Simulation summary

With r²SCAN, we obtain for an interstitial N atom ($\mathrm{N_{i}}$) in GaAs (charge +1, Cs symmetry, local vibrational mode: the 3rd highest of 3) (remark: the structure may be metastable in r2SCAN; may lie within the host's longitudinal optical band) a fraction of the mode's kinetic energy on an As atom 1.90 Å from the defect's N (larger fraction of 2 such atoms) of 0.21, a fractional contribution to the mode's kinetic energy from the smaller contributor of 2 arsenic atoms 1.90 Å from the defect's nitrogen of 0.21, a mode KE fraction on one Ga (1.86 Å from defect N) of 0.19 and a kinetic energy distribution (KED) fraction for the N atom in the defect of 0.19.
With r²SCAN, we obtain for a Li-on-Ga substitution neighboring a N-on-O substitution (LiGa–NO) in beta-Ga$_{2}$O$_{3}$ (charge +3, at a 4-fold site of Ga and a 3-fold site of O, C1 symmetry, local vibrational mode: the 3rd highest of 3) (remark: may lie within the host's longitudinal optical band) a fraction of the mode's kinetic energy on one O atom 1.73 Å from the defect Li atom of 0.64 and a kinetic energy distribution (KED) fraction for the Li atom in the defect of 0.19.
Calculations on an Al-on-Y substitution neighboring a F-on-O substitution (AlY–FO) in cubic Y$_{2}$O$_{3}$ (charge +1, C1 symmetry, local vibrational mode: the only one, mainly a stretch of O-Al) with r²SCAN (remark: may lie within the host's longitudinal optical band) yield a fraction of the mode's kinetic energy on one O atom 1.82 Å from the defect Al atom of 0.42, a kinetic energy distribution (KED) fraction for the Al atom in the defect of 0.19 and a kinetic energy fraction of the mode localized on an O atom near the defect of 0.08.
Calculations on a Si-on-Ga substitution neighboring a vacancy on the Ga sublattice (SiGa–VGa) in GaN (charge -2, C1 symmetry, local vibrational mode: the 5th highest of 6 found about its light atoms, in a phonon gap) with r²SCAN (remark: the defect has a further local mode, which wasn't calculated) yield a kinetic energy distribution (KED) fraction for the Si atom in the defect of 0.41, a fraction of the mode's kinetic energy on one N atom 1.79 Å from the defect Si atom of 0.11, a fraction of the mode's kinetic energy on an N atom 1.80 Å from the defect's Si (larger fraction of 2 such atoms) of 0.11, a fraction of the mode's kinetic energy on one N atom 1.69 Å from the defect Si atom of 0.08, a fractional contribution to the mode's kinetic energy from the smaller contributor of 2 nitrogen atoms 1.80 Å from the defect's silicon of 0.05 and an angle of the mode eigenvector to the crystallographic c axis at the defect's silicon atom of 68 degrees.